Computed values

HSE12s run on Ni5OS7 (Cm, No. 8) (remark: doubtful: it includes the strain energy of another functional's geometry) finished: energy of mixing from Ni5O8 and Ni5S8 in the C2/m structure = 180.9 meV/atom